Calculated properties

Compound & Space group & Case & Functional & Remark & Result \\
\hline
adsorbate-free cubic-phase TaN(100) with structural distortion & - & C atom (bonded to H and 2 C; one of 4 alike) of intact adsorbed benzotriazole, areal coverage of 0.65 per square nanometer & r²SCAN ΔSCF on r²SCAN+rVV10 geometries & its lab check passed, but had no case like this; the thin slab distorts; the surface is metastable, as it has a lower form; the slab is probably too thin, so it may be 0.4 eV off & core-level C 1s binding energy (from the Fermi level, calibrated to one measured line) 284.94 eV \\
monoclinic HfO₂ & P2₁/c, no. 14 & La–W defect pair (LaHf–WHf), charge -1, spin 1, about C1 symmetry, nucleus: O with 2 Hf at 2.05 to 2.09 Å and 1 W at 2.08 Å, 2.08 Å from the atom with the most spin & r²SCAN on HSE06 geometries & in a test radical the isotropic part was over 25% off the all-electron value & isotropic ¹⁷O hyperfine coupling a -2.04 MHz; axial ¹⁷O hyperfine coupling b (A∥ = a + 2b) -2.49 MHz \\
non-crystalline In–Ga–Zn oxide with [In]:[Ga]:[Zn] = 1:4:1 & - & O atom (bonded to 1 In, 2 Ga and 1 Zn; 2.73 Å from the defect) at an O vacancy (charge 0; the missing O was bonded to 1 In, 1 Ga and 1 Zn; nearest metals In at 2.3 Å, Zn at 2.3 Å, Ga at 2.6 Å, Ga at 2.6 Å and Zn at 3.2 Å) & r2SCAN meta-GGA & such values missed their lab check; a learned potential made the glass; it may ionize in a larger cell; includes a lasting rearrangement of the glass & quadrupole coupling C_Q of ¹⁷O -1.88 MHz; field-gradient asymmetry η 0.58 \\
amorphous In-Ga-Zn oxide (In:Ga:Zn = 5:1:6) & - & Zn atom (bonded to 4 O; 3.58 Å from the defect) at interstitial H (charge -1; as a hydroxyl; nearest metals Zn at 2.4 Å, Zn at 2.4 Å, Zn at 2.4 Å, Ga at 2.6 Å and In at 2.7 Å) & r2SCAN meta-GGA & not checked against measurements; a learned potential made the glass; it may ionize in a larger cell; metals trap two of the electrons, and in HSE06 such forms are almost never as stable as charge +1; includes a lasting rearrangement of the glass; without the cell's charged background, about 0.2 eV higher per unit of positive charge; with the core hole its sign may differ & initial-state Zn 1s binding-energy shift (relative to its element's mean in the defect-free film) -0.25 eV; initial-state Zn 1s binding-energy shift (relative to the same atom without the defect) -0.08 eV \\
wurtzite GaN & P63mc & Fe on Ga's site next to Li on Ga's site, charge +1, spin 3, about Cs symmetry, nucleus: Ga with 4 N at 1.93 to 1.96 Å, 3.2 Å from the atom with the most spin, mean of 2 alike, the lower in isotropic coupling's size of 2 such & HSE06 hybrid DFT & may be spin-contaminated; the isotropic part lacks core polarization & principal ⁶⁹Ga hyperfine value (smallest in size) -9.09 MHz; principal ⁶⁹Ga hyperfine value (middle in size) -12.0 MHz; principal ⁶⁹Ga hyperfine value (largest in size) -12.5 MHz \\
Si & - & Au–S defect pair (AuSi–SSi), charge 0, spin 1/2, about Cs symmetry, nucleus: S with 3 Si at 2.31 Å and 1 Au at 2.77 Å, part of the defect, 2.77 Å from the atom with the most spin & DD-PBE0 on HSE06 geometries & the isotropic part lacks core polarization & isotropic ³³S hyperfine coupling a -0.82 MHz; axial ³³S hyperfine coupling b (A∥ = a + 2b) 0.56 MHz \\
NTa₂ & P-3m1, no. 164 & free-standing [10-10] NW (diameter 0.62 nm), 12-atom Ta₈N₄ repeat unit, axial transport at 300 K, atomic-sphere projection & r2SCAN meta-GGA & magnetic here, unlike the bulk, perhaps spuriously; another spin state competes & share of the ballistic conductance (on the undercoordinated atoms) 50.0 % \\
AlN & - & Sc–vacancy defect pair (ScAl–VN), charge 0, spin 1/2, about Cs symmetry, nucleus: N with 4 Al at 1.88 to 1.90 Å, 4.23 Å from the atom with the most spin, mean of 2 alike & PBEsol on HSE06 geometries & - & isotropic ¹⁴N hyperfine coupling a 3.68 MHz; axial ¹⁴N hyperfine coupling b (A∥ = a + 2b) 0.53 MHz; quadrupole coupling eQVzz/h of ¹⁴N 0.25 MHz; net spin on the atom (in its Voronoi cell) 0.011 electrons \\
non-crystalline In–Ga–Zn oxide with [In]:[Ga]:[Zn] = 10:1:1 & - & O atom (bonded to 4 In; to 3 In without the defect; 3.98 Å from the defect) at an O vacancy with one H 3.6 Å away (charge -1; as H on metal; the missing O was bonded to 3 In and 1 Zn; the metals nearest to the vacant site are In at 1.7 Å, In at 2.0 Å, In at 2.3 Å, In at 3.5 Å and In at 3.9 Å) & HSE06 on r²SCAN geometries & such values missed their lab check; a learned potential made the glass; it may ionize in a larger cell; metals trap two of the electrons, and in HSE06 such forms are almost never as stable as charge +1 & quadrupole coupling C_Q of ¹⁷O 2.47 MHz \\
amorphous SiO₂ with a monoclinic HfO₂(001) overlayer & - & O atom (bonded to 1 Si at 1.59 Å and 1 Hf at 1.99 Å with an angle of 141°; 4.6 Å from the defect's centre; 1.3 Å into the amorphous SiO2 from the interface) at an O vacancy (charge -1; spin moment 1 μB; 0.6 Å into the amorphous SiO2 from the interface) in a stack & r²SCAN ΔSCF on HSE06 geometries & atoms' shifts narrowly missed their lab check; one small model of the interface; the mean of any spin-split line; includes this model's interface dipole & core-level O 1s binding-energy shift (relative to the mean line inside the monoclinic HfO2 without the defect) -0.36 eV \\
AlAs & - & Al antisite on the As site (AlAs), overall spin moment 1 μB when the defect charge is -1, 0 μB when it is -2 & r2SCAN meta-GGA & such energies were too low in their lab check & vertical emission energy if radiative (electron capture at charge -1) 0.15 eV; vertical photoionization energy (electron release from charge -2) 0.61 eV; vertical emission energy if radiative (hole capture at charge -2) 1.20 eV; vertical photoionization energy (hole release from charge -1) 1.66 eV \\
InAl3P4 & P-43m & N on P's site, an ordered alloy & HSE06 hybrid DFT & - & only stable charge 0.00 e \\
TiN(100) (clean surface) & - & F atom (bonded to C; one of 2 alike) of intact adsorbed CF3, areal coverage of 0.86 per square nanometer & r²SCAN on r²SCAN+rVV10 geometries & the hole is probably overscreened in this small cell & Bader charge of F (with the core hole, counting its charge) 0.01 e; adsorbate's gain of Bader electrons with the core hole (which overstates the charge transfer) 0.36 \\
HCOOH* → CHOH* + O* on Cp-precovered Ru(0001) (1.3 Cp/nm²) & - & supercell area of 1.59 nm² & optB88-vdW//rev-vdW-DF2 & the same calculation in rev-vdW-DF2 missed its lab check on clean surfaces' barriers & activation barrier from the adsorbed reactant 0.82 eV \\
beta-Ga₂O₃ & C2/m, no. 12 & Be–Li defect pair (Be_Ga–Liᵢ), charge +1, spin 1/2, on the Ga site with 4 O at a mean 1.84 Å, about Cs symmetry, nucleus: Ga with 6 O at 1.91 to 2.08 Å, 2.08 Å from the atom with the most spin, mean of 2 alike & HSE06 hybrid DFT & - & quadrupole coupling eQVzz/h of ⁶⁹Ga -10.4 MHz; field-gradient asymmetry η 0.63; net spin on the atom (in its Voronoi cell) -0.006 electrons; net s spin on the atom (in its PAW sphere) -0.003 electrons; net p spin on the atom (in its PAW sphere) -0.005 electrons \\
unpassivated (0001) face of hexagonal La₂O₃ & - & ordered monolayer of C6H6O (R-OH → RO* + H*, R = phenyl, H* on a surface anion), grafting density 4.99 molecules/nm², 2 per simulation cell & rev-vdW-DF2 & this kind of calculation missed its lab check; such tilts were far too large; includes a rearrangement of the surface & mean tilt of the tails from the surface normal 15 degrees \\
bixbyite In2O3 & Ia-3 & N on O's site next to interstitial H, net spin 1 μB at charge +3 and 0 μB at charge +2, in a metastable form at charge +2 & HISS & it has rearranged away from the named sites; one charge is never the lowest (negative U); the pair isn't bound at some charges & mass-weighted displacement ΔQ between the charge states (+3/+2) 4.15 amu^½ Å; largest displacement of an atom between the charge states (+3/+2) 0.39 Å \\
gaseous MnCp(CO)(N2) & - & name: carbonyl(cyclopentadienyl)(dinitrogen)manganese & G0W0@ωB97X-D3(BJ)//ωB97X-D3(BJ) & not checked against measurements; a ground state's spin is unsure & binding energy of occupied level 25 (counted from the highest, with levels of like energy grouped) 33.5 eV; binding energy of occupied level 26 (counted from the highest, with levels of like energy grouped) 34.7 eV \\
(100) HfF₄ surface & - & top Hf atom (originally bonded to 6 F) carrying 1 N2H4, 1.52 nm² supercell & r²SCAN+rVV10 & - & Bader charge of the Hf atom 2.90 e; total Bader charge of the ligands 0.18 e; outward displacement of the Hf atom 0.06 Å; length of the Hf atom's shortest bond to the surface 2.03 Å; number of the Hf atom's remaining bonds to the surface 5 \\
Aurivillius-phase Bi₂O₉SrTa₂ & Cmc2₁, no. 36 & O-site Se (SeO), Wyckoff 8b site, 1-fold coordinated by Ta, mean neighbour distance 1.89 Å & r²SCAN with HSE06 band edges & an unsure finite-size correction; the host's gap is unsure & transition level above valence band (+6/0) 2.05 eV; transition level below conduction band (+6/0) 1.72 eV \\
thermal atomic layer deposition of RhAl from Rh(CH₂CHCH₂)(CO)₂, followed by AlI₃ and then H₂, on the mixed Al/Rh-terminated RhAl(110) surface & - & doses: 10 Pa for 2 s then 100 Pa for 10 s then 100 Pa for 10 s, with 5 s purges & a mean-field microkinetic model on RPBE//rev-vdW-DF2 (worse than guessing on published processes) & this model missed its lab check; the model has no sink for the precursor's carbon, so any that stays limits growth; no growth of RhAl; that may be false, as this functional puts deposition too far uphill; not yet steady & net Rh growth per cycle (100 °C) 0.088 atoms/nm² \\
Ge & Fd-3m, no. 227 & ordered alloy with C substituting for 1 of 16 Ge atoms, electrically neutral F-43m cell of Ge₁₅C, shear loading along [11-2] on (111), fully relaxed apart from the imposed shear & r2SCAN meta-GGA & - & distance between the Ge-Ge neighbours that the load stretches most (at 17.5% shear strain) 2.560 Å; distance between the Ge-Ge neighbours that the load stretches most (at 21% shear strain) 2.586 Å; distance between the Ge-Ge neighbours that the load stretches most (at 24.5% shear strain) 2.616 Å; distance between the Ge-Ge neighbours that the load stretches most (at 28% shear strain) 2.647 Å; distance between the Ge-Ge neighbours that the load stretches most (at 31.5% shear strain) 2.687 Å; distance between the Ge-Ge neighbours that the load stretches most (at 35% shear strain) 2.719 Å \\
gaseous P(NEt2)2(OH) & - & name: bis(diethylamino)(hydroxy)phosphine & binary-encounter-Bethe (BEB) theory on G0W0 levels//ωB97X-D3(BJ) & this method missed its lab check & peak total electron-impact ionization cross section 34.7 Å² \\
InP & - & C–vacancy defect pair (CP–VP), charge +1, spin 1/2, about Cs symmetry, nucleus: In with 3 P at 2.52 Å, 4.43 Å from the atom with the most spin, mean of 2 alike & DD-PBE0 on HSE06 geometries & this charge is never the stable one & net spin on the atom (in its Voronoi cell) 0.151 electrons \\
reaction intermediate of YCl₃ + Al(C₂H₅)₃ → Y(C₂H₅)Cl₂ + Al(C₂H₅)₂Cl (ligand exchange, gas phase) & - & singlet state, old and new bonds both present & PW6B95-D3(BJ)//ωB97X-D3(BJ) & not checked against measurements & enthalpy at 298 K relative to the separated reactants -157.9 kJ/mol \\
rutile GeO₂ & - & Ge-site Ir (IrGe), lowest-energy configuration for each charge state & DD-r²SCAN & not checked against measurements & lowest principal value of the elastic dipole (positive if it expands the crystal) (charge -1, Fermi level at the valence band top) 7.6 eV; middle principal value of the elastic dipole (positive if it expands the crystal) (charge -1, Fermi level at the valence band top) 13.4 eV; highest principal value of the elastic dipole (positive if it expands the crystal) (charge -1, Fermi level at the valence band top) 17.6 eV \\
amorphous SiO₂ at a free-OH density of 1.4 nm⁻² & - & reaction Si(tfac)2* + Htfac(g) → Si(tfac)3* + H* (on O) (tfac = trifluoroacetylacetonate) at a top Si atom (originally bonded to 4 O), 1.45 nm² supercell & r²SCAN+rVV10 & not checked against measurements; a state may be metastable; another Si also takes a fifth neighbour, which the equation doesn't show; crowded by its periodic images; one patch of a glass that a learned potential made; the site is in a strained three-membered ring; the surface is metastable, as it has a lower form & reaction energy of the ligand's uptake -0.84 eV \\
MgSe₈Zn₇ & F-43m, no. 216 & interstitial F atom (Fᵢ), ordered alloy & HSE06 hybrid DFT & a lower state may be missing; this method missed its lab check & highest stable charge 1 e; lowest stable charge -1 e \\
hydroxylated α-Al₂O₃(0001) slab carrying 15.3 bridging OH groups per square nanometre & - & reaction O-Ta(NMe2)4* + H2O → O-Ta(NMe2)3(OH)* + HNMe2 (co-reactant's ligand exchange; following O-H* + Ta(NMe2)5 → O-Ta(NMe2)4* + HNMe2; the grafted Ta is bonded to one O of the surface), cell area 1.37 nm² & rev-vdW-DF2//r²SCAN+rVV10 & r2SCAN+rVV10 missed its lab check on barriers; a higher saddle may lie on the way & activation barrier (from the adsorbed state) 0.67 eV; transition-state energy (relative to the separated reactants) 0.05 eV; reverse barrier (from the adsorbed products) 1.24 eV \\
H interstitial near the HfO₂–Ge(001) interface & - & 0.5 Å into the Ge from interface 2, the lower (001) face of Ge against HfO2, bonded to 1 O at charge +1, bonded to 1 O at charge -1, Fermi level at the VBM of Ge, against H2 molecules & HISS & one site in one model; its depth differs with its charge; not checked against measurements & formation energy (charge +1) -1.70 eV \\
the reaction MoH(Cp)* → Mo(Cp)* + H* on Si-terminated Mo5Si3(110) & - & - & r²SCAN+rVV10//rev-vdW-DF2 & this method puts whole depositions too far uphill & reaction energy (each species adsorbed separately) -0.11 eV \\
Ir(CH₂CHCH₂)(CO)₃* → Ir(CH₂CHCH)(CO)₃* + H* on Ir(211) already carrying 7.7 × 10¹⁴ CO/cm² & - & supercell area of 1.82 nm² & harmonic transition-state theory on r²SCAN+rVV10//rev-vdW-DF2 & the same calculation in rev-vdW-DF2 missed its lab check on clean surfaces' barriers; only an estimate, as no saddle converged; may be too fast, as any rise to the separated fragments isn't counted & log10 of the reaction probability per collision from the gas (300 °C, if the layer doesn't block it) 0.0 \\